Crystal; Case; Method; Remark; Arrhenius activation energy for molecular desorption (250 °C) [eV]; Common logarithm of k_des in s⁻¹ for the molecularly adsorbed species leaving intact at 150 °C; Common logarithm of k_des in s⁻¹ for the molecularly adsorbed species leaving intact at 250 °C
amorphous HfO2 with 6.7 OH per nm²; "(cyclopentadienyl)trimethoxohafnium adsorbed on a full inhibitor layer of (dimethylamino)trimethylsilane (bound by SiMe3(NMe2) + H* → SiC3H9* + C2H7N; 2.5 per nm²), 1.19 nm² cell"; transition-state theory on rev-vdW-DF2//r2SCAN+rVV10; "not checked against measurements; one patch of a glass that a learned potential made; with estimated vibrations"; 0.62; 10.9; 12.4